{"formula": "monoclinic InGaZnO4", "sg": "#10", "case": "Zn on the Ga site adjacent to H at an interstitial site, Ga and Zn ordered in rows, charge +1, spin 1/2, about C1 symmetry, nucleus: Zn with 4 O at 1.93 to 1.99 Å, 2.48 Å from the atom with the most spin", "xc": "PBEsol on HSE06 geometries", "zinc-67 nuclear quadrupole coupling constant (NQCC) [MHz]": -6.36, "Voronoi atomic spin population ρ [electrons]": 0.032}